First-principles data

1. Al4NiPt3 [R3, #146], uniaxial strain ε = +2% along [1-100]: PBEsol total energy per atom referenced to zero strain 3.506 meV atom⁻¹, uniaxial stress (tension positive) 4.063 GPa
2. GeSiN2O [P2_1, #4], biaxially strained by +0.75% in the (100) plane: PBE total energy per atom referenced to zero strain 1.037 meV atom⁻¹, average in-plane stress (tensile positive) 1.683 GPa
3. WO3 (tungstic oxide) [P-42_1m, #113], biaxially strained by -2% in the (001) plane: PET-OMat-S (machine-learned potential) total energy per atom referenced to zero strain 17.30 meV atom⁻¹, average in-plane stress (tensile positive) -9.538 GPa
4. ordered Zn0.5Cd0.5O [P4/mmm, #123], biaxially strained by +1.2% in the (100) plane: MACE-MPA-0 (machine-learned potential) total energy per atom referenced to zero strain 2.410 meV atom⁻¹, average in-plane stress (tensile positive) 2.639 GPa
5. Mo3WS7Se [P3m1, #156], -4.5% [1-100] uniaxial strain, lateral dimensions fixed: PET-MAD-S 1.6+D3(BJ) (machine-learned potential) total energy per atom referenced to zero strain 27.00 meV atom⁻¹, uniaxial stress (tension positive) -11.12 GPa
6. rock-salt AgCl [Fm-3m], -3% biaxial strain in the (110) plane: vdW-DF total energy per atom referenced to zero strain 4.174 meV atom⁻¹, average in-plane stress (tensile positive) -0.919 GPa
7. calcite-type scandium orthoborate, +1.2% [0001]/[1-100] shear strain: vdW-DF-cx total energy per atom referenced to zero strain 0.367 meV atom⁻¹, τ_shear 0.984 GPa
8. Nb6WC2N5 [P3m1], +0.5% biaxial strain in the (0001) plane: MACE-MPA-0 (machine-learned potential) total energy per atom referenced to zero strain 1.004 meV atom⁻¹, average in-plane stress (tensile positive) 2.918 GPa
9. MnZn3 [P63/mmc], +2% uniaxial strain along [1-100], other dimensions held: CHGNet 0.3.0 (machine-learned potential) total energy per atom referenced to zero strain 0.958 meV atom⁻¹, uniaxial stress (tension positive) 1.125 GPa
10. WTi [Cmmm, #65], biaxially strained by -2% in the (001) plane: PBEsol (remark: doubtful) total energy per atom referenced to zero strain 12.95 meV atom⁻¹
11. BiNbBr8 [C2/m], -1.5% biaxial strain in the (001) plane: LDA total energy per atom referenced to zero strain 2.208 meV atom⁻¹, average in-plane stress (tensile positive) -0.874 GPa
12. SnGa2Cd3O8 [Cm, #8], biaxially strained by +2.4% in the (001) plane: LDA total energy per atom referenced to zero strain 8.527 meV atom⁻¹, average in-plane stress (tensile positive) 4.676 GPa
13. Nb2Ti2CN3 [Pmmm, #47], biaxially strained by -1% in the (100) plane: PBEsol total energy per atom referenced to zero strain 4.457 meV atom⁻¹, average in-plane stress (tensile positive) -6.431 GPa
14. NiCo2Pd [P2_1/m, #11], (100) in-plane biaxial strain of +2%, no out-of-plane cell relaxation: EAM (force field) total energy per atom referenced to zero strain 10.64 meV atom⁻¹, average in-plane stress (tensile positive) 6.710 GPa
15. ZrCl4 (zirconium(IV) chloride) [P2/c, #13], biaxially strained by -1.2% in the (001) plane: PBE+D3(BJ) total energy per atom referenced to zero strain 0.863 meV atom⁻¹, average in-plane stress (tensile positive) -0.281 GPa
16. CdF2 (cadmium(II) fluoride), atomically thin sheet, uniaxially strained by +1.6% along a shortest lattice vector: PET-OMat-S (machine-learned potential) total energy per atom referenced to zero strain 1.037 meV atom⁻¹, 2D uniaxial stress σ (positive in tension) 0.567 N/m
17. ZrTiO4 [Cmmm], -2.4% biaxial strain in the (100) plane: PBEsol total energy per atom referenced to zero strain 23.52 meV atom⁻¹, average in-plane stress (tensile positive) -14.26 GPa
18. AlGa2As3 [Imm2, #44], biaxially strained by +0.75% in the (001) plane: r²SCAN total energy per atom referenced to zero strain 0.965 meV atom⁻¹, average in-plane stress (tensile positive) 0.898 GPa
19. ordered Sn0.5Ge0.5 [R-3m, #166], (0001) in-plane biaxial strain of +3%, no out-of-plane cell relaxation: GFN1-xTB (tight binding) total energy per atom referenced to zero strain 22.99 meV atom⁻¹, average in-plane stress (tensile positive) 4.042 GPa
20. TiZrSr2O6 [Fm-3m, #225], uniaxial strain ε = +1% along [111]: PBEsol total energy per atom referenced to zero strain 0.836 meV atom⁻¹, uniaxial stress (tension positive) 2.118 GPa
21. ordered Si0.5Sn0.25Ge0.25 [P31m, #157], biaxially strained by -1% in the (0001) plane: PBEsol total energy per atom referenced to zero strain 2.583 meV atom⁻¹, average in-plane stress (tensile positive) -1.765 GPa
22. TaSbO5 [Amm2], -0.8% uniaxial strain along [010]: SevenNet-l3i5 (machine-learned potential) total energy per atom referenced to zero strain 0.651 meV atom⁻¹, uniaxial stress (tension positive) -1.825 GPa
23. ordered PbS0.5Se0.5 [P4/mmm, #123], biaxially strained by +1.2% in the (110) plane: LDA total energy per atom referenced to zero strain 3.611 meV atom⁻¹, average in-plane stress (tensile positive) 1.864 GPa
24. La2GeBr2, atomically thin sheet, +2.4% in-plane biaxial strain: LDA total energy per atom referenced to zero strain 8.282 meV atom⁻¹, mean in-plane 2D stress (positive = tensile) 1.708 N/m